Simulation summary

| Formula | Symmetry | Case | Functional | Remark | Result |
|---|---|---|---|---|---|
| LiAgNb2N3F3 | C2 | - | DFT-PBE | doubtful: the cell and its end members may not have kept one structure | energy of mixing from Li2Nb2N3F3 and Ag2Nb2N3F3 in the C2 structure -19.86 meV/atom |
| BiI3 | - | two-dimensional crystal | DFT (r2SCAN) | - | ionization potential 6.8 eV |
| monoclinic AlB3N2P2 | Cm, #8 | - | r²SCAN+D3(BJ) | - | mean electron effective mass 0.74 electron masses |
| AuInSe2 | - | neutral antisite gold on the selenium sublattice (AuSe) (4-fold site) in a sheet, 36-atom host supercell, chemical potentials taken from the elemental phases | PET-OMat-S (machine-learned potential) | - | formation energy 1.7 eV |